Compound & Space group & Functional & Result \\
\hline
Ba₂LaVO₆ & Cmc2₁ & r²SCAN & calculated density 5.06 g/cc; energy relative to competing phases 39 meV/atom; cohesive energy E_c 6.18 eV/atom \\
CsYbCl₃ & Pm3̄m & PBE & calculated density 4.16 g/cc; energy relative to competing phases -15 meV/atom; cohesive energy E_c 3.58 eV/atom \\
CuFeO(AsO₄) & C2/c & r2SCAN+rVV10 & calculated density 5.03 g/cc; energy relative to competing phases 38 meV/atom; cohesive energy E_c 4.60 eV/atom \\
NiRhP & P6̄2m & r²SCAN & calculated density 9.01 g/cc; energy relative to competing phases 71 meV/atom; cohesive energy E_c 5.13 eV/atom; electronic DOS g(E_F) 0.42 per eV per atom \\
Ag2BeSiS4 & I-4 & r²SCAN & calculated density 4.14 g/cc; energy relative to competing phases -3 meV/atom; cohesive energy E_c 3.91 eV/atom \\
CrH(NH2)2 & C2/c & r²SCAN & calculated density 2.08 g/cc; energy relative to competing phases 15 meV/atom; cohesive energy E_c 3.46 eV/atom \\
EuFe₂P₂ & I4/mmm & PBE & calculated density 7.07 g/cc; energy relative to competing phases -125 meV/atom; cohesive energy E_c 4.67 eV/atom; electronic DOS g(E_F) 0.68 per eV per atom \\
K₂FeZrSe₄ & P2/m & r²SCAN & calculated density 4.39 g/cc; energy relative to competing phases 72 meV/atom; cohesive energy E_c 4.00 eV/atom \\
Sr2CdUO6 & P21/c & r2SCAN+U & calculated density 6.87 g/cc; energy relative to competing phases 4 meV/atom \\
rhombohedral CsGeBr3 & R3m & PBE & calculated density 3.87 g/cc; energy relative to competing phases -53 meV/atom; cohesive energy E_c 2.86 eV/atom \\
trirutile-type LiMgFeF₆ & P4₂nm & PBE+U & calculated density 3.26 g/cc \\
BaHfV₂O₈ & C2/m & r²SCAN & calculated density 4.62 g/cc; energy relative to competing phases -11 meV/atom; cohesive energy E_c 6.47 eV/atom \\